DFT results

Ga2VO4 (space group Imma), (011)-oriented surface, a half layer of Ga termination above Ga and O / r2SCAN / directionally averaged tensile surface stress -0.6 N/m
C28H28CdCl2N8 (space group P-1), (100)-oriented surface, a half layer of H termination above CH, CH (out of C2H3Cl), C (out of 3 C), H, C, CH, 2 C (out of 3 C), CH2Cl (out of C2H3Cl), H, H, H, C2N2, a half layer of H and H / r2SCAN+rVV10 / directionally averaged tensile surface stress 0.0 N/m
YNiSi2 (space group Cmcm), (100)-oriented surface, YNiSi2 termination above YNiSi2 / r2SCAN / directionally averaged tensile surface stress 1.8 N/m
CsCd4As3 (space group P4/mmm), (101)-oriented surface, a half layer of Cs termination above Cd / r2SCAN+rVV10 / directionally averaged tensile surface stress -0.1 N/m
BaCuScSeS2 (space group Cmcm), (130)-oriented surface, Cu termination above Ba / r2SCAN / directionally averaged tensile surface stress 0.9 N/m
Y2FeGaC (space group P4/mmm), (001) surface, ending in half a plane of FeGa over Y2C / r2SCAN / directionally averaged tensile surface stress 0.9 N/m
Zr5N2 (space group C2/c), (001)-oriented surface, Zr termination above Zr and N / r2SCAN / directionally averaged tensile surface stress 0.9 N/m
SnVO2 (space group R-3m), (10-11)-oriented surface, a half layer of Sn termination above O / r2SCAN / directionally averaged tensile surface stress 1.3 N/m